{"compound": "barium hexafluorogermanate", "space_group": "R-3m", "system": "Al-on-Ge substitution, (0001)-oriented, in-plane biaxial strain of +1.6%, 1 of 4 sites doped", "method": "PBE+D3(BJ)", "theoretical widest gap near the Fermi level [eV]": 5.407, "theoretical gap between filled and empty levels [eV]": 0.019}
{"compound": "C40 NbSi2", "space_group": "P6422", "system": "(0001) surface, 11.0 Å film", "method": "r2SCAN meta-GGA", "work function [eV]": 4.1, "lab value": "NbSi2 (P6222): work function = 4.34 eV"}